{"compound": "bare, unpassivated (110) NiAl", "system": "surface Al atom (bonded to 6 Ni and 3 Al, and to C of the adsorbate; 0.1 Å below the adsorbate-free surface's top heavy atom) beside reacted hexafluorobutadiene (split into 2 × F (on Al) and C4F4 (on Al and Ni)), adsorbed at a surface density of 1.08 × 10¹⁴ per cm²", "method": "PBEsol ΔSCF on r²SCAN+rVV10 geometries", "remark": "its lab check passed, but had no case like this; other products may be lower", "core-level Al 2p3/2 binding-energy shift (relative to the substrate's own line) [eV]": 0.25}
{"compound": "SiO2 (amorphous, 4.1 surface OH per nm²)", "system": "Al atom (in C3H7AlO; bonded to O, and to 3 O of the surface) of the adsorbed product of the step O-H* + O-AlMe(OiPr)* → (O)2Al(OiPr)* + CH4 (earlier: AlMe2(OiPr) monomer binds at O-H and loses Me as CH4), adsorbed at a surface density of 0.69 × 10¹⁴ per cm²", "method": "r²SCAN ΔSCF on r²SCAN+rVV10 geometries", "remark": "not checked against measurements; one small patch, and a learned potential made the glass; the surface is metastable, as it has a lower form; the product may have lower forms", "core-level Al 2p3/2 binding-energy shift (relative to Al bonded to O and 2 C in gaseous AlMe2(OiPr)) [eV]": 1.04, "initial-state part of the Al 2p3/2 shift (relative to Al bonded to O and 2 C in gaseous AlMe2(OiPr)) [eV]": 1.50, "final-state (screening) part of the Al 2p3/2 shift (relative to Al bonded to O and 2 C in gaseous AlMe2(OiPr)) [eV]": -0.46}
{"compound": "bare RuAl(110)", "system": "surface Al atom (bonded to 6 Ru and 3 Al, and to Cl of the adsorbate; level with the adsorbate-free surface's top heavy atom; one of 2 alike) beside reacted GaCl3 (split into ClGa (on Ru) and 2 × Cl (on Al and Ru)), coverage 1.00 per nm²", "method": "PBEsol ΔSCF on r²SCAN+rVV10 geometries", "remark": "its lab check passed, but had no case like this; other products may be lower", "core-level Al 2p3/2 binding-energy shift (relative to the substrate's own line) [eV]": 0.64}
{"compound": "pristine α-Al2O3(0001)", "system": "surface Al atom (bonded to 3 O, and to O of the adsorbate; 0.4 Å above the adsorbate-free surface's top heavy atom) beside reacted AlMe2(OiPr) (split into C4H10AlO (on Al and O) and CH3 (on Al)), adsorbed at a surface density of 0.73 × 10¹⁴ per cm²", "method": "PBEsol ΔSCF on r²SCAN+rVV10 geometries", "remark": "its lab check passed, but had no case like this; other products may be lower", "core-level Al 2p3/2 binding-energy shift (relative to the substrate's own line) [eV]": 0.33}
{"compound": "β-Si3N4 (0001) facet functionalized with NH2 at 6.0/nm² and NH at 6.0/nm²", "system": "Al atom (in C2H6Al; bonded to 2 C, and to 3 N of the surface) of the adsorbed product of the step N-H* + AlMe3 → N-AlMe2* + CH4, adsorbed at a surface density of 0.67 × 10¹⁴ per cm²", "method": "r²SCAN ΔSCF on r²SCAN+rVV10 geometries", "remark": "not checked against measurements; the product may have lower forms", "core-level Al 2p3/2 binding-energy shift (relative to Al bonded to 3 C in gaseous AlMe3) [eV]": -2.66, "initial-state part of the Al 2p3/2 shift (relative to Al bonded to 3 C in gaseous AlMe3) [eV]": -1.12, "final-state (screening) part of the Al 2p3/2 shift (relative to Al bonded to 3 C in gaseous AlMe3) [eV]": -1.54}
{"compound": "chlorine-passivated Si(100)-2×1 surface with a single Cl on every dimer atom", "system": "Al atom (in CH3AlCl; bonded to C and Cl, and to Cl of the surface) of reacted AlMe2Cl (split into CH3AlCl2 (with Cl from the slab, with no bond to the surface) and CH3 (on Si)), adsorbed at a surface density of 0.85 × 10¹⁴ per cm²", "method": "PBEsol ΔSCF on r²SCAN+rVV10 geometries", "remark": "not checked against measurements; other products may be lower", "core-level Al 2p3/2 binding-energy shift (relative to Al bonded to 2 C and Cl in gaseous AlMe2Cl) [eV]": -0.29}
{"compound": "bare (110)-oriented molybdenum surface", "system": "Al atom (in CH3Al; bonded to C, and to 4 Mo of the surface) of the adsorbed product of the step AlMe2* → AlMe* + Me* (earlier: AlMe3 monomer dissociates at its bond to Me), adsorbed at a surface density of 0.89 × 10¹⁴ per cm²", "method": "PBEsol ΔSCF on r²SCAN+rVV10 geometries", "remark": "not checked against measurements; the product may have lower forms", "core-level Al 2p3/2 binding-energy shift (relative to Al bonded to 3 C in gaseous AlMe3, after adding the adsorbate-free surface's work function) [eV]": -2.51}
{"compound": "bare (0001)-oriented ruthenium surface", "system": "Al atom (in CH3AlCl; bonded to C and Cl, and to 3 Ru of the surface) of reacted AlMeCl2 (split into CH3AlCl (on Ru) and Cl (on Ru)), adsorbed at a surface density of 0.99 × 10¹⁴ per cm²", "method": "PBEsol ΔSCF on r²SCAN+rVV10 geometries", "remark": "not checked against measurements; other products may be lower", "core-level Al 2p3/2 binding-energy shift (relative to Al bonded to C and 2 Cl in gaseous AlMeCl2, after adding the adsorbate-free surface's work function) [eV]": -3.74}